compound & case & theory & remark & quadrupole coupling C_Q of ⁷¹Ga [MHz] \\
\hline
amorphous InGaZnO4 (cooled at 270 K/ps) & Ga atom (bonded to 5 O at 1.83 to 2.03 Å), defect-free, quenched sample 1 & r2SCAN with semicore states & such values missed their lab check; a learned potential made the glass & -10.7 \\